an O dangling bond (backed by one Si) near the interface of SiO2 on Si(001) (model 3), 5.3 Å into the amorphous SiO2 from interface 1, total charge 0, reaction: O-H + H′2 → O-H′ + HH′ | DFT-HSE06 (remark: one path at one site in one model; this method missed its lab check) | EIS − [E(neutral passivated site) + E(H2, gas)] 0.16 eV | relative energy of the transition structure (zero: neutral passivated defect alone + gaseous H2) 2.97 eV
an extra Rh atom in borophosphosilicate glass with three B and two P to 14 Si, charge +1, mean over cells | PBEsol on r²SCAN geometries (remark: not checked against measurements; the glass is a bond-switching model) | barrier for 10 Å migration out of its deepest site 1.53 eV
lone calcium atom on a free-standing one-layer 1H-MoSe2 membrane with a small pore of two neighbouring missing Se columns | HSE06+rVV10 on r²SCAN+rVV10 geometries (remark: the same calculation in r2SCAN+rVV10 missed its lab check) | E_ads at the most favorable site, referenced to the isolated atom, positive for binding 4.53 eV | ETS − E_free atom for penetration through the sheet -3.55 eV | energy of the lowest-energy site referenced to the adatom on the pristine sheet -3.31 eV | energy relative to an adatom on the pristine sheet at the transition state for passing through -2.33 eV
Al2MgO4 spinel (Fd-3m), W_i | DFT-r2SCAN | tungsten Bader net charge at a total defect charge of -2 -1.36 e
individual Pt adatom at the Al(111) B-step with triangular microfacets | transition-state theory on RPBE with r²SCAN+rVV10's prefactor (remark: the same calculation in r2SCAN+rVV10 missed its lab check on barriers; the adatom is metastable, as it's lower once it enters or rearranges the surface; the prefactor is assumed, and may be tenfold off) | exchange rate per path for step descent at 25 °C 1e+11 s⁻¹
a-InGaZnO (In:Ga:Zn = 1:2:1), H atom (of a hydroxyl; nearest O at 0.985 and 1.80 Å; its O has Ga at 1.93 Å (which has 4 O), Zn at 1.98 Å (4 O), In at 2.43 Å (6 O)) at an O vacancy holding two H (charge +2; as one H on metal and a hydroxyl; the missing O was bonded to 2 Ga and 1 Zn; nearest metals Ga at 1.6 Å, Zn at 2.7 Å, Ga at 2.8 Å, Ga at 2.8 Å and Ga at 3.1 Å) | DFT-r2SCAN (remark: such values missed their lab check, which had only other elements; a learned potential made the glass) | C_Q (e²qQ/h) of ²H 0.234 MHz | ηQ 0.03
pristine Cu2O (111) facet, Si atom (in H2ISi; bonded to 2 H and I, and to O of the surface) of reacted SiH2I2 (split into H2ISi (on Cu and O) and I (on Cu)), surface coverage 0.81 nm⁻² | r²SCAN on r²SCAN+rVV10 geometries (remark: another termination may be more stable; the surface is metastable, as it has a lower form; includes a rearrangement of the slab; other products may be lower) | ground-state QTAIM charge of Si 2.62 e
Si-site Co at the commensurate tetragonal MoSi2(110)/TiN(111) heterointerface, Ti-terminated on the TiN side, 1 solute per 0.71 nm², 4:9 surface unit cell match, twist angle 0.1°, TiN strain 0.9% and 0.6% | DFT-r2SCAN (remark: not checked against measurements; an idealized interface, with no sites tried inside the TiN) | E_seg,min (from a substitutional site in bulk MoSi2, negative if bound) -0.97 eV
AbbA BccB stacking configuration of a parallel GaS bilayer, under -4% biaxial strain, stacking listed bottom to top, anions in uppercase | HSE06 on r²SCAN+rVV10 geometries (remark: not checked against measurements) | valence band edge vs. the vacuum level above the top surface (at 0.26 of the way along Γ→K) -6.815 eV | VBM weight on layer 1 from the bottom 49 % | VBM weight on layer 2 from the bottom 51 % | E_CBM(K) − E_vac (top side) -3.659 eV | fraction of the CBM state localized on layer 1 from the bottom 99 % | fraction of the CBM state localized on layer 2 from the bottom 1 %
reaction Ru(EtCp)(dmpd)* → Ru(dmpd)* + (EtCp)* on Ru(10-15) precovered with 1.2 dmpd per nm², 1.69 nm² cell, dmpd: 2,4-dimethylpentadienyl | harmonic transition-state theory on rev-vdW-DF2 (remark: this method missed its lab check on clean surfaces' barriers; the barrier may be far too high, as the path may not begin at the reactant's lowest pose; may be too fast, as any rise to the separated fragments isn't counted) | log10 of the forward rate constant in s⁻¹ at 200 °C 7.2 | log10 of the forward rate constant in s⁻¹ at 300 °C 8.2 | log10 of the forward rate constant in s⁻¹ at 400 °C 8.9 | log10(reaction probability per collision from the gas) at 300 °C, site blocking by the layer ignored 0.0
free-standing (001) slab of tetragonal (P42/nmc) Hf0.5Zr0.5O2 with 6 cation layers, clean film at a biaxial strain of +1.5%, Hf planes alternating with Zr planes, indexed to a 3.6 × 3.6 × 5.2 Å bulk cell | r²SCAN+rVV10 (remark: not checked against measurements; it may have no barrier to the lower form; only metastable) | surface energy per unit area (mean of both faces, relative to the equally strained crystal) 1.66 J/m² | energy with respect to strain-free monoclinic bulk (P21/c) 578.3 meV per cation | E_rel with respect to the lowest minimum located for this film 52 meV per cation | unsigned vacuum potential jump ΔV_vac between opposite faces 0.00 eV
amorphous ternary oxide containing gallium and zinc in a mole ratio of 1 to 2, O atom (bonded to 1 Ga and 3 Zn; to 1 Ga and 2 Zn without the defect; 2.39 Å from the defect) at an O vacancy (charge +2; the missing O was bonded to 1 Ga and 3 Zn; nearest metals Ga at 1.8 Å, Zn at 2.2 Å, Zn at 2.3 Å, Zn at 2.3 Å and Zn at 3.1 Å) | HSE06 on r²SCAN geometries (remark: such values missed their lab check; a learned potential made the glass) | ¹⁷O C_Q 2.96 MHz
K at an Ta site in a-Ir45Ta55, averaged over sites | DFT-r2SCAN (remark: not checked against measurements; a learned potential made the glass; only 2 sites gave a value) | formation energy of the substitutional atom, bulk K and Ta references 6.06 eV
Ag substituting for Al at the Σ5 (310)[001] symmetric tilt grain boundary in CsCl-type RhAl, one solute atom per 0.84 nm² | RPBE (remark: not checked against measurements) | change in Griffith work of interfacial separation per solute atom (Rice-Wang, negative if embrittling), solute at the energetically preferred site on either fracture surface -0.54 eV
Ag at the Ru(0001)/TiN(111) coincidence interface with N-terminated TiN, 1 solute per 1.01 nm², 16:13 surface unit cell match, twist angle 13.9°, TiN strain 0.3% and 0.3% | RPBE (remark: not checked against measurements; an idealized interface, with no sites tried inside the TiN) | ΔE_seg for the most stable segregation site, bulk Ru substitutional reference (negative = attractive) -0.81 eV
rutile (TiO2), Ir_Ti, M_tot = 3 μ_B at q = +2, M_tot = 2 μ_B at q = +1 | DFT-r2SCAN (remark: depends on the cell's size; this method missed its lab check) | (+2/+1) level relative to the valence band maximum 0.57 eV | (+2/+1) level's depth below the conduction band minimum 1.64 eV